Computed values

PBEsol gives GaAuLaCa (space group F-43m) (remark: without LO-TO splitting) a highest Γ-point phonon frequency of 174 cm^-1.

PET-OMat-S (machine-learned potential) gives La3RhS2 (space group I4/mmm) (remark: without LO-TO splitting) a highest Γ-point phonon frequency of 231 cm^-1.

r²SCAN+D3(BJ)-ATM gives C2N2O6Se2 (space group C2/c) (remark: without LO-TO splitting) a highest Γ-point phonon frequency of 1629 cm^-1.

PBEsol gives NiCo2Ge (space group P4/mmm) (remark: doubtful: it relaxed to a cell whose proportions differ from the given one's by over 8%; without LO-TO splitting) a highest Γ-point phonon frequency of 304 cm^-1.

PBEsol gives LuCoGe3 (space group I4mm) (remark: without LO-TO splitting) a highest Γ-point phonon frequency of 332 cm^-1.

PET-OMat-S (machine-learned potential) gives Ti6Nb3FeRu2 (space group Cmmm) (remark: without LO-TO splitting) a highest Γ-point phonon frequency of 296 cm^-1.

EAM (force field) predicts that Co10MoTi (space group R-3) (remark: without LO-TO splitting) has a highest Γ-point phonon frequency of 330 cm^-1.

PET-OMat-S (machine-learned potential) predicts that Cu2GeSb2 (space group I-42d) (remark: without LO-TO splitting) has a highest Γ-point phonon frequency of 222 cm^-1.

PBEsol predicts that Ca2LiGa3Al4 (space group P-4m2) (remark: without LO-TO splitting) has a highest Γ-point phonon frequency of 421 cm^-1.

HSE06 gives CdNi4Hf (space group F-43m) (remark: without LO-TO splitting) a highest Γ-point phonon frequency of 353 cm^-1.

MACE-MPA-0 (machine-learned potential) gives Ga2Li2S3Te (space group C2) (remark: without LO-TO splitting) a highest Γ-point phonon frequency of 340 cm^-1.

PET-OMat-S (machine-learned potential) predicts that Zn2CoFeMn8 (space group I4/mmm) (remark: not the ground state; without LO-TO splitting) has a highest Γ-point phonon frequency of 273 cm^-1.